First-principles data

formula; space group; case; method; magnetic moment per atom [μ_B/atom]
Be2TaVP2; P-6m2; -; LDA; 0.0
VSeTe; -; two-dimensional crystal, +0.5% equibiaxial in-plane strain; PBE; 0.3
Sc3V3Tl2C2; P-4m2; -; PBE; 0.3
Li2NiAlO4; C2/m; -0.75% (001) biaxial strain; PBEsol; 0.1
Ba2RuTaO6; P4/mmm; -; HSE03; 0.1
Fe2Pt3Co3; P4mm; -; LDA; 1.4
RuCoPdNi; Pmmm; -; PBE+D2; 1.1
Sr2Mn3O5; C2/m; -; r²SCAN; 0.0
Mn3Co6Ga2Sb; P-3m1; -; PBE; 1.2
VCuCl2F; C2/m; -; BLYP; 0.0
Fe3Co2Ni7; Pmm2; under biaxial strain of +3.6% in the (001) plane, other dimensions fixed; PBEsol; 1.3
NbV2MoS6; R3; -; PBE; 0.1